Calculated properties

Within PET-OMat-S (machine-learned potential), Hf2FeIn in P4/mmm is found to have a volume of 19 Å³/atom.
Hf2 S8 Sn1 Zr1 in P1 (under 1.5 GPa pressure) was studied in rev-vdW-DF2, where its hole mass (harmonic mean over directions) equals 0.549 m_e.
InSnP in I4mm was studied in DFT-LDA, where its theoretical band gap equals 0.0 eV.
Within revTPSS, As1 Ga4 N2 P1 in P3m1 (ordered P3m1 structure with 40% unlike-atom pairs) is found to have a density of states within about 0.4 eV of the Fermi level of 0.083 states/eV per atom.
Within r2SCAN meta-GGA, Bi1 Ca4 N2 Sb1 Zn2 in P4/mmm (applied [001]–[110] shear of +4.5%) is found to have a theoretical band gap of 0.0 eV.
Within DFT-LDA, As3 Mo2 in C2/m (biaxially strained by +1.6% in the (001) plane, cell otherwise fixed) is found to have a density of states within about 0.2 eV of the Fermi level of 0.441 states/eV per atom.
Cd1 Ge1 K2 O4 in I-4 was studied in DFT (PBEsol), where its elastic constant C33 equals 42.73 GPa, its elastic constant C44 equals 26.37 GPa, its Poisson's ratio (Hill average) equals 0.363, its longitudinal speed of sound in a polycrystal equals 4.145 km/s, its transverse speed of sound in a polycrystal equals 1.922 km/s and its elastic Debye temperature equals 252.5 K.
Fe1 Sb2 Zr6 in P-62m was studied in r2SCAN meta-GGA, where its volume equals 21 Å³/atom.
Within DFT (PBEsol), Al1 Cl4 F4 K2 Sc1 in I4/mmm is found to have a volume of 20 Å³/atom.
Within r2SCAN meta-GGA, Ba4 In1 Sn8 Tl1 Zn6 in I-42m (remark: doubtful) is found to have a density of states within about 0.4 eV of the Fermi level of 0.227 states/eV per atom.
Within HSE06 hybrid DFT, Ag1 Ba1 P1 Te4 in I-4 is found to have a density of 4.631 g/cm³, a mean distance to the nearest neighbour of 2.650 Å, a lattice constant a of 8.085 Å, a lattice constant c of 8.630 Å and a mean distance from the Te site to its first shell of neighbours of 2.460 Å.
PdPbS in Pca21 was studied in PET-OMat-S (machine-learned potential), where its lowest optical phonon at the zone centre (negative if imaginary) equals 46.41 cm⁻¹.